Calculated properties

We ran r2SCAN on an O vacancy near the interface of monoclinic ZrO2(001) on amorphous SiO2 (0.6 Å into the amorphous SiO2 from interface 1, at a site bonded to 1 Si + 1 Zr) (remark: one site in one model; one charge is only metastable; the same calculation in HSE06 missed its lab check) and found that its Fermi level above the monoclinic ZrO2 VBM at which charge states 0 and -1 have equal formation energy is 4.26 eV.